Calculations on Mn2B5 in No. 12 with PBEsol yield a bulk modulus B0 of 295 GPa.